Calculated properties

[LDA (VWN)] ordered Cd0.25Hg0.75Te [Amm2] (remark: doubtful: it includes the strain energy of another functional's geometry): energy relative to the composition-weighted average of CdTe and HgTe in their P42/mnm forms = 3.120 meV atom⁻¹